{"compound": "monoclinic Bi2Se3", "space_group": "No. 11", "system": "(100) face, thickness t = 14.4 Å", "method": "DFT-HSE06", "average nearest-neighbor distance [Å]": 2.783, "slab thickness d between the centres of the outermost atoms [Å]": 13.66, "shortest interatomic distance [Å]": 2.699}
{"compound": "CrPd5Au6", "space_group": "Immm", "system": "(001) surface, 11.9 Å film", "method": "DFT-r2SCAN", "remark": "not the ground state", "average nearest-neighbor distance [Å]": 2.791, "slab thickness d between the centres of the outermost atoms [Å]": 10.04, "shortest interatomic distance [Å]": 2.749}
{"compound": "cubic Mg6Bi2N", "space_group": "No. 225", "system": "(111) face, thickness t = 10.4 Å", "method": "DFT-r2SCAN", "average nearest-neighbor distance [Å]": 2.409, "slab thickness d between the centres of the outermost atoms [Å]": 8.145, "shortest interatomic distance [Å]": 2.171}
{"compound": "trigonal HgAs2", "space_group": "No. 164", "system": "(10-11) face, thickness t = 11.1 Å", "method": "DFT-PBEsol", "average nearest-neighbor distance [Å]": 2.634, "slab thickness d between the centres of the outermost atoms [Å]": 10.70, "shortest interatomic distance [Å]": 2.482}
{"compound": "monoclinic Mg2Pd3As2", "space_group": "No. 12", "system": "(010) face, thickness t = 9.2 Å", "method": "DFT-r2SCAN", "average nearest-neighbor distance [Å]": 2.530, "slab thickness d between the centres of the outermost atoms [Å]": 7.696, "shortest interatomic distance [Å]": 2.430}
{"compound": "LiFePb2O6", "system": "(010)-oriented slab, thickness ≈ 8 Å, indices referred to the ordered cell, Hf substituted for the outermost Pb", "method": "DFT-PBEsol", "average nearest-neighbor distance [Å]": 1.889, "vertical distance between the top and bottom atoms [Å]": 6.484, "nearest-neighbor distance between a substituted site and the rest of the film [Å]": 1.949}
{"compound": "tetragonal Na4InBr5", "space_group": "No. 87", "system": "(001) face, thickness t = 12.2 Å", "method": "DFT-HSE06", "average nearest-neighbor distance [Å]": 2.972, "slab thickness d between the centres of the outermost atoms [Å]": 9.963, "shortest interatomic distance [Å]": 2.940}
{"compound": "Cs2SnCl2At2", "space_group": "I4/mmm", "system": "(100) surface, 5.6 Å film", "method": "DFT-HSE06", "average nearest-neighbor distance [Å]": 3.057, "slab thickness d between the centres of the outermost atoms [Å]": 3.329, "shortest interatomic distance [Å]": 2.572}